When C24H26Cl2CoN4O16 [P-1] is calculated with r2SCAN+rVV10, the shortest H–O bond length is 0.97 Å, the shortest H–C bond length is 1.08 Å, the shortest N–O bond length is 1.30 Å, the shortest N–C bond length is 1.33 Å, the shortest C–O bond length is 1.34 Å and the minimum C–C interatomic distance is 1.37 Å.
When LaGeS3 [Pna21] is calculated with r2SCAN, the shortest Ge–S bond length is 2.27 Å and the shortest La–S bond length is 2.98 Å.
When BaCaZnSn [F-43m] is calculated with r2SCAN, the shortest Ba–Sn bond length is 3.46 Å, the shortest Ba–Zn bond length is 3.46 Å and the shortest Ca–Zn bond length is 3.46 Å.
When RaTl3 [P63/mmc] is calculated with r2SCAN, the minimum Tl–Tl interatomic distance is 3.25 Å and the shortest Ra–Tl bond length is 3.70 Å.
We ran r2SCAN on Pd6AgAs [C2/m] and found that its shortest Pd–As bond length is 2.41 Å and its shortest Pd–Ag bond length is 2.61 Å.
When C12H17FN2O3 [P-1] is calculated with r2SCAN+rVV10, the shortest H–N bond length is 1.03 Å, the shortest C–H bond length is 1.08 Å, the shortest C–O bond length is 1.21 Å, the shortest C–F bond length is 1.33 Å and the shortest C–N bond length is 1.37 Å.
When LiRuBr6 [C2/m] is calculated with r2SCAN+rVV10, the shortest Ru–Br bond length is 2.44 Å and the shortest Li–Br bond length is 2.58 Å.
We ran r2SCAN on NbPtCuZn [F-43m] and found that its shortest Nb–Cu bond length is 2.67 Å, its shortest Nb–Pt bond length is 2.67 Å and its shortest Pt–Zn bond length is 2.67 Å.